Compound, Space group, System, Method, Remark, Result
Eu1 H6 Mn1 Na1, "F-43m, #216", -, r2SCAN+U, -, Curie–Weiss temperature -11 K
La4Au, I4/m, -, DFT-r2SCAN, -, size of the Au NMR quadrupolar coupling CQ 110 MHz; highest-frequency Au NQR line 54.9 MHz
Ni2 Pt8 V1, "C2/m, #12", -, r2SCAN + spin-orbit coupling, -, MAE density 0.56 MJ/m³; magnetocrystalline energy 0.18 meV per magnetic atom
As6 Ca8 Sr1, "R-3, #148", "Mn(Ca), site 18f at 0.0 0.34 0.78, in the growth that favours it most", r2SCAN+rVV10 with HSE06 band edges, further charges may be stable, defect formation enthalpy with the Fermi energy at midgap 0.58 eV
Br6 In2 Th1, "C2/c, #15", hole-type charge carriers, r2SCAN + spin-orbit coupling, -, maximum S²σ/τ at 600 K 14 ×10¹⁰ W/(m K² s); maximum S²σ/τ at 900 K 16 ×10¹⁰ W/(m K² s)
Cs3 Ge2 H4, "C2/c, #15", -, DFT-HSE06, -, "calculated smallest direct band-gap energy Eg,dir 0.27 eV"
Au1 Ba2 In3 Pd4, "P-4m2, #115", -, DFT-r2SCAN, -, size of the Au NMR quadrupolar coupling CQ 120 MHz; highest-frequency Au NQR line 60.2 MHz
Au2 O16 S4 Sr1, "Fddd, #70", -, DFT-r2SCAN, -, size of the Au NMR quadrupolar coupling CQ 99.9 MHz; highest-frequency Au NQR line 51.6 MHz